Calculated properties

Task: estimate the rev-vdW-DF2 result for HfCp2Cl2 adsorbed on bare θ-TaN(0001), ending in Ta (intact molecule, surface coverage 1.12 nm^-2) (remark: partly dissociated, with a bond stretched by over 18%; the surface is metastable, as it has a lower form; at best metastable, as a reacted form is lower in r2SCAN+rVV10).
Answer: shortest bond from adsorbate C to surface Ta 2.11 Å